Simulation summary

compound & space group & functional & result \\
\hline
MgBeSn2P4 & I-4 & mBEEF & mh* (harmonic average over directions) 0.297 m_0 \\
K2Rb2CdP2 & R3m & PBEsol+D3(BJ) & mh* (harmonic average over directions) 2.078 m_0; ΔH_mix relative to Rb4CdP2 (R-3m) and K4CdP2 (R-3m) 6.364 meV per atom; polycrystalline shear modulus in the Voigt-Reuss-Hill approximation 8.98 GPa; aggregate Young's modulus Y (VRH) 23.58 GPa; highest Γ-point phonon frequency of the simulation cell 361.4 cm⁻¹; Poisson's ratio (Voigt–Reuss–Hill average) 0.314 \\
Cs2Pt2NiSe4 & Fmmm & GGA-PBEsol & mh* (harmonic average over directions) 1.003 m_0; polycrystalline shear modulus in the Voigt-Reuss-Hill approximation 8.40 GPa; aggregate Young's modulus Y (VRH) 22.25 GPa; Poisson's ratio (Voigt–Reuss–Hill average) 0.325; polycrystalline longitudinal elastic wave velocity vl 2.185 km s⁻¹ \\
ZrAuGa & F-43m & MS0 & mh* (harmonic average over directions) 0.845 m_0 \\